r2SCAN run on amorphous phase of InGaZnO4 (3 K/ps quench), Zn atom (neighbours O at 1.86, 1.92, 2.06 and 2.08 Å; nearest metal Ga at 2.83 Å; 4.13 Å from the defect) at interstitial H (charge 0; as H on metal; nearest metals In at 2.0 Å, Ga at 2.1 Å, Ga at 2.7 Å, Ga at 2.7 Å and In at 2.8 Å) (remark: a learned potential made the glass; the structure isn't a minimum in HSE06; the isotropic part lacks core polarization; this form is never the stable one in HSE06) finished: a_iso(⁶⁷Zn) = -1.4 MHz, ⁶⁷Zn hyperfine principal value (smallest in magnitude) = 0.4 MHz, ⁶⁷Zn hyperfine principal value (intermediate in magnitude) = -1.6 MHz, ⁶⁷Zn hyperfine coupling A_zz (largest-magnitude principal value) = -3.1 MHz
HSE06 on r2SCAN geometries run on amorphous Ga-Zn oxide (Ga:Zn = 1:5), Zn atom (neighbours O at 1.88, 1.94 and 2.21 Å; nearest metal Zn at 2.80 Å; 1.83 Å from the defect) at an O vacancy (charge +1; the missing O was bonded to 1 Ga and 2 Zn; nearest metals Ga at 1.8 Å, Zn at 1.8 Å, Zn at 1.8 Å, Zn at 3.1 Å and Zn at 3.4 Å) (remark: not checked against measurements; a learned potential made the glass; the isotropic part lacks core polarization; this form is never the stable one in HSE06) finished: a_iso(⁶⁷Zn) = 100 MHz, ⁶⁷Zn hyperfine principal value (smallest in magnitude) = 92.0 MHz, ⁶⁷Zn hyperfine principal value (intermediate in magnitude) = 94.0 MHz, ⁶⁷Zn hyperfine coupling A_zz (largest-magnitude principal value) = 114 MHz
HSE06 on r2SCAN geometries run on non-crystalline Ga-Zn oxide of metal composition Ga:Zn = 1:1, Zn atom (neighbours O at 1.98, 2.01, 2.08 and 2.14 Å; nearest metal Ga at 2.91 Å; 2.14 Å from the defect) at an O vacancy (charge +1; the missing O was bonded to 2 Ga and 1 Zn; nearest metals Ga at 1.8 Å, Zn at 2.1 Å, Ga at 2.6 Å, Zn at 3.2 Å and Ga at 3.5 Å) (remark: not checked against measurements; a learned potential made the glass; the isotropic part lacks core polarization; this form is never the stable one in HSE06) finished: a_iso(⁶⁷Zn) = 55.6 MHz, ⁶⁷Zn hyperfine principal value (smallest in magnitude) = 51.0 MHz, ⁶⁷Zn hyperfine principal value (intermediate in magnitude) = 53.0 MHz, ⁶⁷Zn hyperfine coupling A_zz (largest-magnitude principal value) = 62.9 MHz